1. AlIn₄BAs₆ (space group No. 21): DFT (PBE) calculated density 5.181 g/cm3, average nearest-neighbor distance ⟨dNN⟩ 2.437 Å, cell length a 5.838 Å, unit-cell edge length b 17.78 Å, c 5.845 Å, average distance from the B site to its 4 nearest neighbors 2.181 Å